DFT results

According to r2SCAN, an O atom (bonded to 3 Ga; 2.89 Å from the defect) (the higher in shift of 2 such) at an O vacancy holding one H (charge +1; as H on metal; the missing O was bonded to 3 Ga; nearest metals Ga at 1.7 Å, Ga at 1.9 Å, Ga at 2.8 Å, Ga at 2.9 Å and Ga at 3.2 Å) in amorphous Ga2O3 (remark: not checked against measurements; a learned potential made the glass; without the cell's charged background, about 0.2 eV higher per unit of positive charge; with the core hole its sign may differ) has an initial-state O 1s core-level binding energy shift relative to the O average in the defect-free film of 0.20 eV and an O 1s binding energy shift without final-state effects, relative to the same atom in the absence of the defect of 0.12 eV.

At the r2SCAN level, an O atom (bonded to 2 In and 2 Ga; 2.82 Å from the defect) at an O vacancy with one H 3.5 Å away (charge -1; as H on metal; the missing O was bonded to 1 Ga and 3 Zn; the metals nearest to the vacant site are Zn at 1.5 Å, Ga at 1.7 Å, Zn at 2.0 Å, In at 3.3 Å and Ga at 3.5 Å) in amorphous InGaZnO_x (In/Ga/Zn molar ratio 3/2/1) (remark: such values missed their lab check; a learned potential made the glass; metals trap two of the electrons, and in HSE06 such forms are almost never as stable as charge +1) shows a ¹⁷O C_Q of 2.59 MHz and an asymmetry parameter η of the electric field gradient tensor of 0.40.

According to r2SCAN on HSE06 geometries, Bi on Y's site in cubic Y2O3 (Ia-3) (charge -3, spin 1/2, on the Y site with 6 O at a mean 2.28 Å, about C1 symmetry, nucleus: O with 3 Y at 2.14 to 2.26 Å, 3.26 Å from the atom with the most spin) (remark: this charge is never the stable one; in a test radical the isotropic part was over 25% off the all-electron value) has an a_iso(¹⁷O) of -10.5 MHz and an anisotropic ¹⁷O hyperfine coupling constant b (A∥ = a + 2b) of -2.10 MHz.

According to RPBE on r2SCAN+rVV10 geometries, a shorted capacitor of polar (Pca21) HfO2 (001) between Ti-ended TiN(111) electrodes (8 cation planes thick, rock-salt TiN strained to fit the film, abrupt single-domain model, polarization counted from cubic fluorite, with 1/2 O removed for each outermost cation at its top interface, polarized toward the top interface) (remark: not checked against measurements; electrons in the film probably pin an interface's barrier) has a Φn(top interface) − Φn(stoichiometric top interface) of -0.85 eV.

According to HSE06, oxygen vacancy (V_O) close to the interface between amorphous La₂O₃ and amorphous SiO₂ (distance to interface 2 = 0.1 Å, in a-SiO₂, nearest neighbors 2 × La, 1 × Si) (remark: one site in one model; this method missed its lab check) has a Fermi contact coupling of 29Si at the atom carrying the most spin, charge state +1 of -822.1 MHz.

According to r2SCAN ΔSCF on r2SCAN+rVV10 geometries, a C atom (in C6H18N3Si; bonded to 3 H and N; C-N 1.49 Å) of reacted SiH(NMe2)3 (split into C6H18N3Si (on N and Si) and H (on N)) on bare β-Si₃N₄ (0001) surface (adsorbed at an areal density of 0.67/nm²) (remark: not checked against measurements; the surface is metastable, as it has a lower form; other products may be lower) has a C 1s XPS chemical shift vs. gas-phase SiH[N(CH3)2]3 (C bonded to 3 H and N) of -0.61 eV, an initial-state component of the C 1s chemical shift with respect to C with one N and 3 H neighbours in tris(dimethylamino)silane vapour of 0.63 eV and a final-state contribution to the C 1s core-level shift vs. C bonded to 3 H and N in gas-phase SiH(NMe2)3 of -1.24 eV.

At the RPBE level, Mo-site Cu at the symmetric tilt grain boundary with (103) boundary plane and [010] tilt axis in C11b MoSi₂ (areal solute density 1/0.99 nm⁻²) (remark: not checked against measurements) shows a solute segregation energy to the energetically preferred site from a substitutional site in bulk MoSi₂ (negative if bound) of -0.60 eV.

At the RPBE ΔSCF on r2SCAN+rVV10 geometries level, a surface Ti atom (bonded to 5 N, and to O of the adsorbate; 0.1 Å above the adsorbate-free surface's top heavy atom) beside intact adsorbed SOCl2 on pristine TiN(100) (adsorbed at an areal density of 0.86/nm²) (remark: its lab check passed, but had no case like this; partly dissociated, with a bond stretched by over 18%; at best metastable, as a reacted form is lower) shows a Ti 2p3/2 binding energy shift relative to the substrate peak of 0.39 eV.